Simulation summary

crystal	symmetry	system	experiment	method	remark	result
Mn2Ni3Si	P63/mmc	In substituting for Si, 1 in 6	-	HSE	-	substitution energy 2.01 eV
ordered PtSe1.5Te0.5	P2/m	-	-	r²SCAN	-	DOS near E_F (about ±0.4 eV) 0.260 states/eV per atom
double perovskite Ba2DySbO6	-	-	-	MS0	-	maximum atom-resolved spin moment 4.741 μB
MgGa	Cmcm	-	-	r²SCAN	-	length of lattice vector a 3.992 Å; cell length b 9.666 Å; cell length c 4.077 Å
Ni3AgSn2Sb	Cm	-	-	PBEsol+DMFT	-	maximum dynamically screened moment of a d shell in the paramagnetic state 0.055 μB; highest instantaneous on-site magnetic moment of the d electrons 0.954 μB; mass enhancement m*/m 1.212
La2OS2	-	slab model of the (010) surface, roughly 8 angstroms thick, using the ordered phase's crystallographic axes	-	HSE	-	computed energy gap 2.95 eV
Y2PtN2	I4/mmm	C substituting for N, 1 in 10	-	r²SCAN	-	substitution energy 2.97 eV
NiPtBi2O8	P2/m	neutral O vacancy (next to 2 Bi and 1 Pt), 24-atom cell	-	HSE	-	DOS near E_F (about ±0.4 eV) 0.089 states/eV per atom; degree of spin polarisation around E_F 9.01 %; total magnetization of the cell 3.533 μB; maximum atom-resolved spin moment 1.720 μB
Hf3AlCN	P-3m1	boron substituting for carbon (BC), on 1 of 8 sublattice sites	-	MACE-MPA-0 (machine-learned potential)	-	substitution energy 1.37 eV
Al2BP2As	P3m1	-	-	PET-MAD-S 1.6 (machine-learned potential)	-	frequency of the lowest Γ-point optical mode (negative values denote imaginary frequencies) 101.6 1/cm
Sc4PSeS2	Imma	-	-	optB88-vdW	-	DOS near E_F (about ±0.4 eV) 0.491 states/eV per atom
TiCu2Al	Fm-3m	hafnium substituting for titanium (HfTi), on 1 of 8 sublattice sites	-	r2SCAN+SOC	-	DOS near E_F (about ±0.4 eV) 0.407 states/eV per atom
CrNi4	I4/m	(001) surface, 6.9 Å film	-	r²SCAN	-	vacuum work function 4.61 eV
TaNb2Se6H3	Cm	-	-	PET-MAD-S 1.6+D3(BJ) (machine-learned potential)	-	formation energy per atom -0.82 eV per atom
TiPt4Se5Te5	P3m1	-	-	HSE06+D3(BJ)	doubtful: it relaxed to a cell whose proportions differ from the given one's by over 8%	DOS near E_F (about ±0.4 eV) 0.276 states/eV per atom; degree of spin polarisation around E_F 21.48 %; maximum atom-resolved spin moment 0.282 μB
CrMnCoSi	F-43m	-	-	WC	doubtful	DOS near E_F (about ±0.2 eV) 0.268 states/eV per atom; ⟨v_F⟩ 1.411 10⁵ m/s; degree of spin polarisation around E_F 83.48 %; maximum atom-resolved spin moment 2.584 μB
Ti2Ga	Cmcm	-	-	HSE	-	DOS near E_F (about ±0.2 eV) 0.515 states/eV per atom
(100) LaPdAgSn2 surface	P4/nmm	6.8 Å thick film	-	r²SCAN	-	vacuum work function 3.88 eV
Li12Cu3Se2Br13	Cm	far pair	-	TM	doubtful: it includes the strain energy of another functional's geometry	pair association energy (negative favors association) 1.994 eV
SnO2	Fd-3m	-	SnO2 (rutile, P42/mnm): longitudinal speed of sound = 7.02 km/s, transverse speed of sound = 3.84 km/s, Debye temperature = 563 K	r²SCAN	-	polycrystalline longitudinal elastic wave velocity v_l 5.597 km/s; aggregate shear-wave velocity V_S 3.253 km/s; Debye temperature derived from elastic moduli 436.7 K
Hf3Zr2S2Se8	Cm	sheet, 1 layer	-	DFT-LDA	-	electron affinity χ 5.35 eV
CaNi4Si6	I-42m	-	-	r²SCAN	-	length of lattice vector a 6.056 Å; cell length c 8.415 Å; crystallographic density D_x 4.771 g/cm^3; average nearest-neighbor distance ⟨d_NN⟩ 2.307 Å; minimum nearest-neighbour distance 2.193 Å
(11-20) CdHg3Se2Te2 surface	R3m	11.2 Å thick film	-	HSE	-	computed energy gap 1.16 eV
MgPdNiIn	F-43m	copper substituting for palladium (CuPd), 12.5% Cu-doped	-	DFT-LDA	-	DOS near E_F (about ±0.4 eV) 0.489 states/eV per atom